First-principles data

Task: estimate the PBEsol ΔSCF on r2SCAN+rVV10 geometries result for an F atom (bonded to C, and to Al of the surface; F-C 1.50 Å, F-surface Al 1.95 Å) of intact adsorbed hexafluoroacetylacetone (enol) on bare AlN(10-10) (coverage 1.08 per nm²) (remark: not checked against measurements; at best metastable, as a reacted form is lower).
Answer: F 1s binding energy shift relative to F bonded to C in gas-phase hexafluoroacetylacetone (1.32 Å from its heavy neighbor) -1.63 eV